{"formula": "the gas-phase ligand exchange TaH3F2 + SiH4 → TaH4F + SiH3F", "xc": "transition-state theory with Eckart tunneling on PW6B95-D3(BJ)//ωB97X-D3(BJ)", "remark": "not checked against measurements", "log10 rate constant (cm3 molecule-1 s-1, 100 °C, high-P limit)": -26.0, "log10 rate constant (cm3 molecule-1 s-1, 200 °C, high-P limit)": -23.4, "log10 rate constant (cm3 molecule-1 s-1, 300 °C, high-P limit)": -21.7, "log10 rate constant (cm3 molecule-1 s-1, 400 °C, high-P limit)": -20.4}